First-principles data

ScCrO3 (Pnma), (001) surface, 10.0 Å film by DFT-HSE06 (remark: not the ground state) => ionization potential (IP) 6.09 eV
RhPoBr, isolated sheet by DFT-r2SCAN => ionization potential (IP) 5.32 eV
monoclinic PbGeI<sub>4</sub> (C2/m), isolated sheet, 3 layers thick by DFT (LDA) => ionization potential (IP) 6.31 eV
(010)-oriented monoclinic Cu<sub>2</sub>CdSiS<sub>3</sub>Se surface (Cm), thickness t = 7.7 Å by r2SCAN+D3(BJ)-ATM => ionization potential (IP) 5.84 eV
monoclinic Sb<sub>4</sub>S<sub>2</sub>SeTe<sub>3</sub> (Cm), isolated sheet, 2 layers thick by vdW-DF-C09 (remark: doubtful) => ionization potential (IP) 5.96 eV
CsAuClF2 (C2/m), (010) surface, 9.8 Å film by DFT-PBEsol => ionization potential (IP) 6.14 eV
(100)-oriented orthorhombic LiCaBi surface (Pnma), thickness t = 11.5 Å by DFT-PBEsol => ionization potential (IP) 3.39 eV
rhombohedral InSnTe (R-3m), isolated sheet, number of layers: 1 by rev-vdW-DF2 => ionization potential (IP) 4.93 eV
(11-20)-oriented NiAs-type baria surface, thickness t = 3.7 Å by HSEsol => ionization potential (IP) 2.73 eV; vs lab value: BaO (Fm-3m): ionisation energy = 5 eV (photoemission threshold)
La2GeI2 (P-3m1), sheet, 2 layers by HSE06+D3(BJ) => ionization potential (IP) 5.18 eV
(110)-oriented cubic K<sub>2</sub>NaIrH<sub>6</sub> surface (Fm-3m), thickness t = 11.3 Å by MVS => ionization potential (IP) 4.54 eV
rhombohedral magnesium carbodiimide (MgCN<sub>2</sub>) (R-3m), (10-10) slab, thickness t = 7.5 Å by DFT-r2SCAN => ionization potential (IP) 3.82 eV